Calculated properties

Within DFT (LDA), rocksalt vanadium(III) nitride is found to have a bulk modulus of 369 GPa. Experimentally, VN (B1, Fm-3m) has a bulk modulus of 268 GPa (film on MgO substrate, may not reflect bulk value).
gamma'-molybdenum monocarbide (space group P6_3/mmc) was studied in revPBE+D3, where its bulk modulus equals 356 GPa.
Within DFT-PBEsol, Ni3V2O8 (space group Cmce) is found to have a bulk modulus of 148 GPa. As measured, it has a bulk modulus of 139 GPa (kagome staircase, orthorhombic, 298 K, third-order Birch-Murnaghan fit, hydrostatic data up to 7.6 GPa, synchrotron powder XRD).
Within DFT (LDA), rock-salt TaC (space group Fm-3m) is found to have a bulk modulus of 361 GPa. As measured, it has a bulk modulus of 330 GPa (298 K, isothermal).